DFT results

Within transition-state theory on PBEsol with r²SCAN+rVV10's prefactor, a single tungsten adatom on Cu(111) whose surface layer is a quarter Ga (remark: not checked against measurements; functionals disagree on its spin; the added element's arrangement is assumed; the prefactor is assumed, and may be tenfold off) is found to have a rate constant k$_{ex}$(25 °C) per path for exchange with a surface atom of 160 s⁻¹, a rate constant k$_{ex}$(100 °C) per path for exchange with a surface atom of 16000 s⁻¹, a rate constant k$_{ex}$(250 °C) per path for exchange with a surface atom of 2.8e+06 s⁻¹ and a rate constant k$_{ex}$(400 °C) per path for exchange with a surface atom of 5.1e+07 s⁻¹.